Calculated properties

crystal; case; method; remark; result
amorphous HfO2 on amorphous InGa3Zn2O8; "Ga vacancy with added 3 H (charge 0; 2.5 Å into the amorphous InGa3Zn2O8 from the interface; nearest its centre are H at 1.0 Å, O at 1.2 Å and H at 1.4 Å) in a stack"; PBEsol on HSE06 geometries; "atoms' shifts narrowly missed their lab check; one small model of the interface"; "initial-state contribution to the defect-induced O 1s binding-energy shift of an atom 4.3 Å from the defect's center 0.01 eV; initial-state contribution to the defect-induced Zn 2p binding-energy shift of an atom 4.6 Å from the defect's center 0.13 eV"
HfO2/SiO2/Si(001); "O vacancy (charge +2; 1.1 Å into the amorphous HfO2 from the SiO2/HfO2 interface nearest the channel's upper face; nearest its centre are O at 2.0 Å, O at 2.2 Å and Hf at 2.3 Å) in a stack"; PBEsol on HSE06 geometries; "atoms' shifts narrowly missed their lab check; one small model of the interface; includes a wider rearrangement of the stack"; "initial-state O 1s BE shift due to the defect for the atom with the lower of 2 distinct values 2.9 Å from its center 0.27 eV; defect-induced ΔEB(O 1s) (initial state, one atom 2.9 Å from the defect center, higher of 2 distinct values there) 0.45 eV; defect-induced O 1s core-level binding energy shift (initial-state approximation, mean of 2 atoms at 3.0 Å from the defect centre) 0.46 eV; initial-state contribution to the defect-induced O 1s binding-energy shift of an atom 3.2 Å from the defect's center 0.23 eV; initial-state contribution to the defect-induced O 1s binding-energy shift of an atom 3.3 Å from the defect's center 0.11 eV; initial-state contribution to the defect-induced Hf 4f binding-energy shift of an atom 3.3 Å from the defect's center 0.26 eV"
atomistic model 3 of SiO2 on the (001) surface of silicon; "Si vacancy with added 3 H (charge -1; 3.3 Å into the Si from the interface; nearest its centre are H at 1.1 Å, H at 1.1 Å and H at 1.1 Å) in a stack"; PBEsol on HSE06 geometries; "atoms' shifts narrowly missed their lab check; one small model of the interface"; "initial-state contribution to the defect-induced O 1s binding-energy shift of an atom 4.2 Å from the defect's center -0.26 eV; initial-state contribution to the defect-induced O 1s binding-energy shift of an atom 4.5 Å from the defect's center -0.25 eV; defect-induced Si 2p core-level binding energy shift (initial-state approximation, mean of 2 atoms at 4.7 Å from the defect centre) -0.30 eV"
amorphous Al2O3 between TaN(001) electrodes with 4.8 more O per nm²; "C on O's site (2.1 Å into the amorphous Al2O3 from the electrode's outer plane; nearest its centre are C at 0.0 Å, Ta at 1.8 Å and Al at 1.9 Å) in a stack"; PBEsol on r2SCAN geometries; "atoms' shifts narrowly missed their lab check; one small model of the interface; the stack has a lower, rebuilt form"; "defect-induced ΔEB(O 1s) (initial state, one atom 2.9 Å from the defect center, higher of 2 distinct values there) 0.11 eV; initial-state O 1s BE shift due to the defect for the atom with the lower of 2 distinct values 3.0 Å from its center -0.18 eV; defect-induced ΔEB(O 1s) (initial state, one atom 3.0 Å from the defect center, higher of 2 distinct values there) 0.18 eV; initial-state N 1s BE shift due to the defect for the atom with the lower of 2 distinct values 3.0 Å from its center -0.37 eV; defect-induced ΔEB(N 1s) (initial state, one atom 3.0 Å from the defect center, higher of 2 distinct values there) 0.09 eV; initial-state contribution to the defect-induced N 1s binding-energy shift of an atom 3.1 Å from the defect's center -0.25 eV"
HfO2/SiO2 gate stack on Si0.75Ge0.25(001) biaxially strained to Si; "O vacancy with added H and OH (charge 0; 0.2 Å into the amorphous SiO2 from the Si0.75Ge0.25/SiO2 interface at the channel's upper face; nearest its centre are O at 1.0 Å, H at 1.2 Å and Si at 1.5 Å) in a stack"; PBEsol on HSE06 geometries; "atoms' shifts narrowly missed their lab check; one small model of the interface; the alloy is an ordered stand-in"; "initial-state contribution to the defect-induced O 1s binding-energy shift of an atom 3.5 Å from the defect's center 0.16 eV; initial-state contribution to the defect-induced O 1s binding-energy shift of an atom 3.6 Å from the defect's center 0.02 eV; initial-state contribution to the defect-induced Si 2p binding-energy shift of an atom 3.9 Å from the defect's center 0.04 eV; initial-state contribution to the defect-induced Si 2p binding-energy shift of an atom 4.0 Å from the defect's center 0.03 eV; initial-state O 1s BE shift due to the defect for the atom with the lower of 2 distinct values 4.3 Å from its center 0.04 eV; defect-induced ΔEB(O 1s) (initial state, one atom 4.3 Å from the defect center, higher of 2 distinct values there) 0.13 eV"
a-Al2O3/a-InGaZnO4 stack; "O vacancy with added N (charge +5; 3.5 Å into the amorphous InGaZnO4 from the interface; nearest its centre are N at 0.0 Å, O at 1.2 Å and O at 1.2 Å) in a stack"; PBEsol on HSE06 geometries; "atoms' shifts narrowly missed their lab check; one small model of the interface; includes a wider rearrangement of the stack; an unsure alignment; atoms move off their sites; the defect has rebonded away from its first site"; "initial-state O 1s BE shift due to the defect for the atom with the lower of 2 distinct values 1.2 Å from its center 3.94 eV; defect-induced ΔEB(O 1s) (initial state, one atom 1.2 Å from the defect center, higher of 2 distinct values there) 4.30 eV; initial-state contribution to the defect-induced Ga 2p binding-energy shift of an atom 2.1 Å from the defect's center 1.09 eV; initial-state contribution to the defect-induced O 1s binding-energy shift of an atom 2.9 Å from the defect's center 0.81 eV; initial-state contribution to the defect-induced O 1s binding-energy shift of an atom 3.0 Å from the defect's center 0.81 eV; initial-state contribution to the defect-induced O 1s binding-energy shift of an atom 3.1 Å from the defect's center 0.82 eV"